Calculated properties

crystal & symmetry & system & functional & remark & result \\
\hline
α-cristobalite SiO2(101) with 4.9 single silanols per nm² & - & band of the O-H stretch of weakly hydrogen-bonded OH bonded to Si (the higher in wavenumber of 2 such; 3 modes per cell) at the reacting site before the step O-H* + Hf(OMe)4 → O-Hf(OMe)3* + MeOH, 1.6 nm² cell & DFT (PBEsol) & such values missed their lab check in r2SCAN+rVV10 & intensity-weighted centroid of the harmonic frequencies 3588 1/cm \\
2H-tungsten diselenide & P63/mmc, #194 & N on the Se site (NSe), 2H polytype, at the measured lattice, charge 0, C3v symmetry, local vibrational mode: the 3rd highest of 3, mostly of atoms other than the defect's N, in a phonon gap & RPBE & its lab check passed, but had no case like this & mode frequency (harmonic) 157 1/cm \\
wurtzite GaN & P63mc & B on Ga's site next to B on Ga's site, charge +1, C1 symmetry, local vibrational mode: the 13th highest of 13 found about its light atoms, mostly of atoms other than the defect's B and B, in a phonon gap & r2SCAN meta-GGA & its lab check passed, but had no case like this; further local modes may be missing & mode frequency (harmonic) 365 1/cm; harmonic wavenumber ω for the doubly ¹⁰B-substituted defect (¹¹B₂ → ¹⁰B₂) 367 1/cm; harmonic frequency ω with nitrogen-15 substituted for one nitrogen-14 atom at a distance of 1.60 Å from the defect's boron 359 1/cm \\
hydroxylated α-Al2O3(0001) (15.3 bridging OH/nm²) & - & band of the O-H stretch of hydrogen-bonded OH bonded to two Al (one mode per cell) at the reacting site before the step O-H* + Si(nPr)Cl3 → O-Si(nPr)Cl2* + HCl, 1.4 nm² cell & rev-vdW-DF2 & such values missed their lab check in r2SCAN+rVV10 & harmonic normal-mode frequency 3429 1/cm \\
hexagonal lanthana & P-3m1, #164 & N–vacancy complex (NO–VLa), charge +1, at a 4-fold site of O, C1 symmetry, local vibrational mode: the 3rd highest of 3 & RPBE at r2SCAN's lattice & its lab check passed, but had no case like this & mode frequency (harmonic) 649 1/cm \\
β-Si3N4(0001) with 6.0 NH2 and 6.0 NH per nm² & - & band of the antisymmetric N-H stretch of weakly hydrogen-bonded NH2 bonded to Si (4 modes per cell) at the reacting site before the step Ru(chd)(CO)3 → Ru(chd)(CO)2* + CO (chd = 1,3-cyclohexadiene), 1.5 nm² cell & DFT (PBEsol) & such values missed their lab check in r2SCAN+rVV10 & intensity-weighted centroid of the harmonic frequencies 3509 1/cm \\
otherwise H-covered Si(110) & - & band of the Si-H stretch of SiH bonded to three Si (2 modes per cell) beside the reacting site before the step SiH2Cl2(g) → SiH2Cl* + Cl* (at two bonded surface atoms (bare Si and bare Si)), 1.3 nm² cell & r2SCAN+rVV10 & - & intensity-weighted centroid of the harmonic frequencies 2145 1/cm; anharmonic frequency (Morse estimate) 2064 1/cm; harmonic frequency of the deuterated isotopologue (D replacing H) 1542 1/cm \\
2H-tungsten disulphide & P63/mmc, #194 & C–C complex (CS–CS), 2H polytype, at the measured lattice, charge -1, D3h symmetry, local vibrational mode: the 5th highest of 5, mostly of atoms other than the defect's C and C, in a phonon gap & r2SCAN meta-GGA & its lab check passed, but had no case like this & mode frequency (harmonic) 203 1/cm; ω_harm (both defect ¹²C → ¹³C) 202 1/cm \\
indium(III) phosphide & - & O–H complex (O_P–H_i), charge +2, Cs symmetry, local vibrational mode: the 2nd highest of 5, a bend or wag of H across its bond to O & r2SCAN meta-GGA & the structure may be metastable in r2SCAN & mode frequency (harmonic) 921 1/cm; ω_harm (64-site cell, 1 k-point) 934 1/cm; harmonic vibrational frequency of the deuterated defect (H → D) 664 1/cm; harmonic LVM frequency with the defect's ¹⁶O replaced by ¹⁸O 920 1/cm \\
3C-SiC(001)-2×1 surface, H-covered apart from the reacting site & - & band of the bend of SiH bonded to two C and Si (the lower in wavenumber of 2 such; one mode per cell) beside the reacting site before the step C2H2(g) → C2H2* (at the two atoms of one dimer (bare Si and bare Si)), 1.5 nm² cell & DFT (PBEsol) & less sure, as it couples to atoms that were held & harmonic normal-mode frequency 593 1/cm \\
clean Mo(110) surface & - & band of the N-H stretch of NH bonded to C and two Mo (one mode per cell) at the reacting site after the step aniline → NHPh* + H* (aniline dissociates at a bond to H), 1.1 nm² cell & r2SCAN+rVV10 & such values missed their lab check in r2SCAN+rVV10; the product may have lower forms & harmonic normal-mode frequency 3398 1/cm; anharmonic frequency (Morse estimate) 3221 1/cm; harmonic frequency of the deuterated isotopologue (D replacing H) 2485 1/cm \\
amorphous InGaZnO4 with 6.9 OH/nm² & - & band of the W-O stretch of OH bonded to Ga and W (mixed with the bend of OH bonded to Ga and In; one mode per cell) at the reacting site before the step O-H* + O-WF5* → (O)2WF4* + HF (earlier: WF6 binds at O-H and loses F as HF), 1.2 nm² cell & r2SCAN+rVV10 & such values missed their lab check in r2SCAN+rVV10; one small patch, and a learned potential made the glass & harmonic normal-mode frequency 491 1/cm; harmonic frequency of the deuterated isotopologue (D replacing H) 467 1/cm \\
cubic Y2O3 & Ia-3 & vacancy of O next to interstitial H, charge -1, C1 symmetry, local vibrational mode: the highest of 3 & HSE06 at r2SCAN's lattice & - & mode frequency (harmonic) 1134 1/cm \\
clean Ru(0001) surface & - & band of the bend of CH bonded to two C and Ru (mixed with the C-C stretch of CH3 bonded to C; the 2nd highest in wavenumber of 4 such; 2 modes per cell) at the reacting site after the step Cu(acac)2 → Cu(acac)* + acac*, 1.0 nm² cell & r2SCAN+rVV10 & such values missed their lab check in r2SCAN+rVV10; the product may have lower forms & intensity-weighted centroid of the harmonic frequencies 1159 1/cm \\
hydroxyl-covered monoclinic ZrO2(-111) with 4.5 bridged OH groups per nm² & - & band of the O-H stretch of OH bonded to Hf and two Zr (one mode per cell) at the reacting site before the step O-H* + O-HfCl3* → (O)2HfCl2* + HCl (earlier: HfCl4 binds at O-H and loses Cl as HCl), 1.3 nm² cell & DFT (PBEsol) & such values missed their lab check in r2SCAN+rVV10 & harmonic normal-mode frequency 3617 1/cm \\
aluminum arsenide & - & Be–O complex (BeAl–OAs), charge 0, C3v symmetry, local vibrational mode: the highest of 7, 2-fold degenerate & HSE06 at r2SCAN's lattice & - & ω_harm (64-site cell, 1 k-point) 572 1/cm \\
tetragonal hafnium orthosilicate & I41/amd, #141 & B–Ti complex (BSi–TiHf), charge -1, C2v symmetry, local vibrational mode: the 2nd highest of 4, in a phonon gap & r2SCAN meta-GGA & its lab check passed, but had no case like this & mode frequency (harmonic) 821 1/cm; mode wavenumber in the harmonic approximation (defect B as B-10 rather than B-11) 836 1/cm \\
hydroxylated monoclinic HfO2(-111), with 2.3 terminal OH and 2.3 bridging OH per nm² & - & band of the O-H stretch of OH bonded to two Hf (3 modes per cell) at the reacting site before the step O-H* + O-Hf(OH)3* → (O)2Hf(OH)2* + H2O (earlier: HfCl4 binds at O-H and loses Cl as HCl, then H2O replaces the grafted group's Cl with OH, releasing HCl (three times)), 1.3 nm² cell & rev-vdW-DF2 & such values missed their lab check in r2SCAN+rVV10 & intensity-weighted centroid of the harmonic frequencies 3618 1/cm \\
clean Rh(111) surface & - & band of the Si-H stretch of SiH bonded to three Rh (one mode per cell) at the reacting site before the step SiH3* → SiH2* + H* (earlier: SiH4 dissociates at its bond to H), 1.0 nm² cell & rev-vdW-DF2 & such values missed their lab check in r2SCAN+rVV10; two H had left the Si atom beforehand, which the equation doesn't show & harmonic normal-mode frequency 2095 1/cm \\
aluminum nitride & - & O–Si complex (ON–SiAl), charge 0, Cs symmetry, local vibrational mode: the 2nd highest of 2, mostly of atoms other than the defect's O and Si, in a phonon gap & r2SCAN meta-GGA & its lab check passed, but had no case like this & mode frequency (harmonic) 593 1/cm \\